Crystal & Space group & Method & Remark & Energy of mixing from BeTe and BeO in the F-43m structure [meV/atom] \\
\hline
Be4TeO3 & P-43m & rSCAN & doubtful: it includes the strain energy of another functional's geometry & 784.8 \\